{"compound": "Ba6SrYb2Al6O18", "space_group": "R-3m, No. 166", "method": "r²SCAN", "mass per unit volume [g/cm3]": 5.39, "cohesive energy [eV/atom]": 5.93}
{"compound": "Mo2GeAs", "space_group": "P-6m2, No. 187", "method": "Meep, on r2SCAN", "dense L/S contrast of the mask [%]": 93.5, "reticle-induced offset in best focus between two pitches [nm]": 5.6}